DFT results

ordered CuIn0.5Al0.5O2 in P-3m1, trigonal by PBEsol -> unit cell dimension a 3.060 Å, cell length c 11.52 Å, theoretical density 5.916 g/cm^3, nearest-neighbor distance averaged over all atoms 1.891 Å, shortest interatomic contact 1.833 Å
Ba2ZrSnO6 in Fm-3m, N substituting for O, 1 in 24 by PBE -> unit cell dimension a 8.412 Å, ⟨d⟩ from the doped site to its 2 NNs 2.125 Å, change in cell volume per atom 0.561 %
Li2ZrTeO6 in R3, rhombohedral, Pb replacing Li (site 2 of 2), 12.5% Pb doping by PBE -> unit cell dimension a 5.384 Å, cell length c 14.04 Å, ⟨d⟩ from the doped site to its 3 NNs 2.371 Å, change in cell volume per atom 6.369 %
NaLiHg in P-6m2, hexagonal, Cu replacing Li, 1 in every 12 substituted by PBE -> unit cell dimension a 4.935 Å, cell length c 3.379 Å, ⟨d⟩ from the doped site to its 3 NNs 2.718 Å, change in cell volume per atom -0.778 %
GaP, Si replacing P, 1 in every 16 substituted by PBE -> unit cell dimension a 5.510 Å, ⟨d⟩ from the doped site to its 4 NNs 2.387 Å, change in cell volume per atom 0.491 %
Mg2ZnO3 in C2/c, monoclinic, In replacing Zn, 1 in every 6 substituted by PBE -> unit cell dimension a 5.320 Å, cell length b 9.161 Å, cell length c 5.314 Å, ⟨d⟩ from the doped site to its 6 NNs 2.231 Å, change in cell volume per atom 3.621 %
TaN in P-6m2, under -2.4% of biaxial strain in the (0001) plane by PBEsol -> unit cell dimension a 2.854 Å, cell length c 2.899 Å [experiment: unstrained TaN (WC type, P-6m2): a = 2.936, c = 2.886 Å]
C15 HfW2 in Fd-3m, V substituting for Hf, 1 in 8 by PBE -> unit cell dimension a 7.588 Å, ⟨d⟩ from the doped site to its 16 NNs 3.166 Å, change in cell volume per atom -1.148 %